Computed values

When a free-standing (110) film of 6 cation layers cut from tetragonal (P42/nmc) Hf0.5Zr0.5O2 (indexed on a 3.6 × 3.6 × 5.2 Å cell, Hf and Zr in alternate planes, with 2 HF taken up on each face per 26 Å² cell) is calculated with one-shot HSE06 on r²SCAN+rVV10 orbitals and geometries (remark: not checked against measurements; the bare film is only metastable; it may have no barrier to the lower form; only metastable), the adsorption energy per HF relative to the bare film (negative if favorable) is -2.251 eV.
We ran PBEsol on r²SCAN+rVV10 geometries on a freestanding (010)-oriented ZrO2 thin film 4 cation layers thick, cut from the ferroelectric orthorhombic Pca2_1 phase (polar axis ∥ c, double-sided H2O adsorption at 2 per 27 Å² per face) (remark: the same calculation in r2SCAN+rVV10 missed its lab check; the bare film is only metastable; it may have no barrier to the lower form; only metastable) and found that its adsorption energy per H2O relative to the bare film (negative if favorable) is -1.562 eV.
When a free-standing (100) film of 6 cation layers cut from polar orthorhombic (Pca21) HfO2 (polar axis c, with 1 × (O replaced by 2 Cl) on each face per 25 Å² cell) is calculated with PBEsol on r²SCAN+rVV10 geometries (remark: not checked against measurements; the bare film is only metastable), the ΔE per O → 2 Cl exchange vs. the bare slab (HCl in, H2O out, negative if favorable) is -0.881 eV.